Computed values

* Mg$_{2}$Pd$_{3}$Sc in P4/mmm: DFT-r2SCAN E$_{form}$ -0.79 eV per atom
* Sr3Al3Ge2SbO14 in P321: DFT-r2SCAN number of electrons in occupied 3p states per Al atom 0.7, DOS-weighted average of E − E$_{VBM}$ over occupied Al 3p states -3.15 eV, number of electrons in occupied 4s states per Ge atom 0.5, DOS-weighted average of E − E$_{VBM}$ over occupied Ge 4s states -6.82 eV, number of electrons in occupied 4p states per Ge atom 1.0, DOS-weighted average of E − E$_{VBM}$ over occupied Ge 4p states -3.76 eV
* CsO$_{19}$P$_{5}$Ti$_{3}$ in Cm: DFT-r2SCAN atomic volume 14.5 Å^3/atom
* K(H2)(SH) in Pmc21: r2SCAN+rVV10 average Bader volume per K atom 22.2 Å^3, average Bader volume per H atom 8.1 Å^3, average Bader volume per S atom 37.1 Å^3
* Nb2MoRu in P4/mmm: DFT-r2SCAN average Bader volume per Nb atom 14.1 Å^3, average Bader volume per Mo atom 17.6 Å^3, average Bader volume per Ru atom 19.2 Å^3
* Al$_{3}$AuGa$_{4}$La$_{2}$ in P-4m2: DFT-r2SCAN La-5d N(E$_{F}$) per eV per La atom 0.32, La-4f N(E$_{F}$) per eV per La atom 0.10, Au-5d N(E$_{F}$) per eV per Au atom 0.056, Ga-4s N(E$_{F}$) per eV per Ga atom 0.036, Ga-4p N(E$_{F}$) per eV per Ga atom 0.18, Al-3p N(E$_{F}$) per eV per Al atom 0.11
* C$_{36}$H$_{36}$N$_{2}$Si$_{2}$ in P-1: r2SCAN+rVV10 m$_{e}$* along a 1.0 m_e
* Be$_{2}$CePt$_{3}$ in P6/mmm: DFT-r2SCAN Ce-5d N(E$_{F}$) per eV per Ce atom 0.30, Ce-4f N(E$_{F}$) per eV per Ce atom 0.90, Pt-5d N(E$_{F}$) per eV per Pt atom 0.16